We ran LDA on KYSn2O6 (space group Amm2) (at 5 GPa) and found that its average electron effective mass is 0.25 m0.
We ran revPBE on YGaAl₂N₄ (space group P-42m) (+5.4% shear strain between [110] and [001]) and found that its average electron effective mass is 0.24 m0.
We ran PBE on In₃GaP₄ (space group P-43m) (+2.4% biaxial strain in the (111) plane, other dimensions held) (remark: doubtful: the gap is so narrow that the bands may be inverted) and found that its average electron effective mass is 0.03 m0.
When Cu₂GaAlTe₄ (space group I-4) is calculated with PBE, the average electron effective mass is 0.06 m0.
We ran AM05 on Sc₂GaN₃ (space group P3m1) and found that its average electron effective mass is 0.32 m0.
We ran PBEsol on Ta₂O₅ (space group Pmmn) (+2.25% biaxial strain in the (001) plane, other dimensions held) and found that its average electron effective mass is 0.42 m0.
When a two-dimensional (2D) nanosheet of CuBr is calculated with LDA (VWN), the average electron effective mass is 0.40 m0.
When InAl₂GaO₆ (space group R3) (+2% biaxial strain in the (0001) plane) is calculated with PBE, the average electron effective mass is 0.28 m0.
When HfTiO₄ (space group Cm) (+3% biaxial strain in the (010) plane, other dimensions held) is calculated with r²SCAN (remark: doubtful), the average electron effective mass is 6.75 m0.
When Hf₃Si₃N₈ (space group R3) is calculated with PBEsol, the average electron effective mass is 0.94 m0.
When Ag₂VNbO₆ (space group R3) (on the lattice of Ag2TaNbO6) is calculated with PBE (remark: doubtful), the average electron effective mass is 1.78 m0.
When LiLa2RuO6 (space group P21/c) (-2.25% biaxial strain in the (010) plane) is calculated with TPSS, the average electron effective mass is 1.54 m0.
We ran PBEsol+D3(BJ) on LaSO (space group Cmce) (+1.5% uniaxial strain along [100]) and found that its average electron effective mass is 0.64 m0.
We ran r²SCAN+D3(BJ) on ScInTe₃ (space group P3m1) and found that its average electron effective mass is 0.47 m0.
We ran PBE+D3 on alpha-NaAlO₂ (+2.4% biaxial strain in the (0001) plane) and found that its average electron effective mass is 0.37 m0.
We ran vdW-DF-C09 on Sc₂Se₃ (space group R-3m) and found that its average electron effective mass is 0.57 m0.
We ran PBE on NiHfO₃ (space group R-3) and found that its average electron effective mass is 2.38 m0.
When BaPS₃ (space group P2₁/c) is calculated with PBEsol, the average electron effective mass is 1.24 m0.
We ran TPSS on La2O2Se (space group P-3m1) (+1% uniaxial strain along [0001]) (remark: doubtful) and found that its average electron effective mass is 0.87 m0.
When In₂SeS (space group P-3m1) (+0.5% biaxial strain in the (0001) plane) is calculated with PBE+D3(BJ), the average electron effective mass is 0.10 m0.
When Sn₃SO₆ (space group P2₁/m) is calculated with mBJ (remark: doubtful), the average electron effective mass is 3.01 m0.
We ran GLLB-SC on GaAlAs2 (space group P3m1) (on the lattice of GaAlP2) and found that its average electron effective mass is 0.33 m0.
We ran LDA on InNbO₄ (space group P-4m2) (at 6 GPa) (remark: doubtful) and found that its average electron effective mass is 0.67 m0.
We ran PBE on Pb₅SnS₄Se₂ (space group C2/m) (remark: doubtful: the gap is so narrow that the bands may be inverted) and found that its average electron effective mass is 0.13 m0.
When ZrSiC₂ (space group R3m) (+0.8% uniaxial strain along [0001]) is calculated with rSCAN, the average electron effective mass is 0.51 m0.
When a two-dimensional (2D) nanosheet of Mo₂SeS₃ (+2.4% uniaxial strain along a shortest lattice vector) is calculated with PBE, the average electron effective mass is 0.46 m0.
We ran PBEsol on Ba₂SrTi₃O₉ (space group P4mm) (+1.2% biaxial strain in the (001) plane) and found that its average electron effective mass is 0.58 m0.
We ran PBE+D3(BJ) on H₂CdGeO₄ (space group Pm) (-3% biaxial strain in the (001) plane, other dimensions held) and found that its average electron effective mass is 0.29 m0.
We ran PBE on SnWO₅ (space group Pm) (-0.5% biaxial strain in the (001) plane) and found that its average electron effective mass is 0.48 m0.
We ran PBE on Pb₂HfSnO₆ (space group P4/mmm) and found that its average electron effective mass is 0.30 m0.
When In₂GaAl₂Sb₅ (space group Cm) is calculated with r²SCAN, the average electron effective mass is 0.05 m0.
When Ag₂HfWS₆ (space group R3) is calculated with r²SCAN, the average electron effective mass is 0.54 m0.